r2SCAN+rVV10 gives the reaction Ru(tmm)(CO)3 → C7H5O3Ru* + H* (by C-H scission; Ru(tmm)(CO)3 = tricarbonyl(trimethylenemethane)ruthenium) at a full inhibitor layer of 2,2,6,6-tetramethyl-3,5-heptanedione (enol) (bound by Hthd → C11H19O2* + ½ H2; 1.9 per nm²) on bare Ru(0001) (1.57 nm² cell) (remark: an unconfirmed saddle; the inhibitors move aside, over an unknown barrier) a r‡(C–H) for the reacting atoms of 1.56 angstrom, a r‡(H–Ru) for the reacting atoms of 1.62 angstrom and a r‡(C–Ru) for the reacting atoms of 2.09 angstrom.